Zr₂Ti₂PbGa (I4mm) by WC (remark: doubtful: it includes the strain energy of another functional's geometry) => enthalpy of formation -0.34 eV per atom
Rb₂H₂S (I4/mmm) by PBEsol => elastic tensor component C33 30.62 GPa, elastic tensor component C44 4.79 GPa, Poisson's ratio ν_H in the Hill approximation 0.307, longitudinal acoustic velocity (polycrystalline average) 3.105 km s⁻¹, polycrystalline shear wave velocity 1.638 km s⁻¹, Debye temperature Θ_D from the average sound velocity 192.9 K